Simulation summary

tin substituting for zinc at the 180-degree domain wall on (213̄0) in wurtzite ZnO, IDB* domain wall, kink-to-kink distance 2½ cells, step carried by the kinks already present, charge state q = +2, planar defect density of 1 per 89 Å² of wall; r²SCAN+rVV10 (remark: not checked against measurements; uncorrected for its images' field, which can attract the wall); E_bind (defect–wall, positive when attractive): 0.303 eV; magnitude of the energy change of the defect from one domain to the other: 0.000 eV